GFN1-xTB (tight binding) run on ordered Sn0.25Si0.125Ge0.625 (space group Cm), (001) biaxial strain, ε = +3% (remark: without LO-TO splitting) finished: highest-frequency Γ mode without LO–TO splitting = 328 cm^-1
SevenNet-l3i5 (machine-learned potential) run on SrBiS2Cl (space group C2/m) finished: heat of formation = -1.33 eV atom⁻¹
DFT-HSE06 run on YSc3In2N6 (space group P3m1) finished: volume = 12.2 A^3/atom
DFT-r2SCAN run on CaMgW2O8 (space group I-4) (remark: doubtful) finished: CBM effective mass = 2.38 mₑ
DFT-PBEsol run on Mg2ZrO4 (space group Pbam) finished: bulk modulus K = 141 GPa
DFT-r2SCAN run on LiLaS2 (space group I41/amd) finished: volume = 23.8 A^3/atom
PBEsol+DMFT run on hexagonal HfRuP finished: largest persistent d-electron local moment in the paramagnet = 0.089 μ_B, largest instantaneous d-shell magnetic moment = 1.468 μ_B, QP mass enhancement = 1.077
r²SCAN+rVV10 run on PdPt3Ag (space group C2/c) finished: heat of formation = 0.00 eV atom⁻¹
SevenNet-l3i5 (machine-learned potential) run on CoAl2 (space group Fm-3m) finished: volume = 14.8 A^3/atom
DFT (LDA) run on MoZn7 (space group Fm-3m) finished: volume = 13.2 A^3/atom
vdW-DF-cx run on Ca2TiO4 (space group Pbam) finished: heat of formation = -3.48 eV atom⁻¹
DFT-HSE06 run on SrPdNi (space group Imma) finished: calculated band-gap energy = 0.00 eV